Computed values

1. WC (P-6m2), WC-type structure, under a constant hydrostatic tension of 2 GPa, in tension along [2-1-10], other stresses relaxed, stress and strain counted from the hydrostatic state: r²SCAN transverse strain (along [0001], at 30% tensile strain) -2.9 %
2. CuI (copper(I) iodide) (#216), under uniaxial tension along [100], all other stress components relaxed: r²SCAN transverse strain (along [010], at 1% tensile strain) -0.4 %, transverse strain (along [010], at 2.5% tensile strain) -1.0 %, transverse strain (along [010], at 5% tensile strain) -1.9 %, transverse strain (along [010], at 7.5% tensile strain) -2.8 %, transverse strain (along [010], at 10% tensile strain) -3.6 %, transverse strain (along [010], at 12.5% tensile strain) -4.4 %
3. AlP (F-43m), in tension along [100], other stresses relaxed: r²SCAN transverse strain (along [010], at 1% tensile strain) -0.3 %, transverse strain (along [010], at 2.5% tensile strain) -0.8 %, transverse strain (along [010], at 5% tensile strain) -1.5 %, transverse strain (along [010], at 7.5% tensile strain) -2.2 %, transverse strain (along [010], at 10% tensile strain) -2.8 %, transverse strain (along [010], at 12.5% tensile strain) -3.3 %
4. TiN (Fm-3m), ordered alloy with Ta on 1 of 8 Ti sites, neutral Ti7TaN8 cell of symmetry Fm-3m, in tension along [100], other stresses relaxed: r²SCAN transverse strain (along [010], at 1% tensile strain) -0.2 %, transverse strain (along [010], at 2.5% tensile strain) -0.4 %, transverse strain (along [010], at 5% tensile strain) -0.8 %, transverse strain (along [010], at 7.5% tensile strain) -1.1 %, transverse strain (along [010], at 10% tensile strain) -1.5 %, transverse strain (along [010], at 12.5% tensile strain) -1.8 %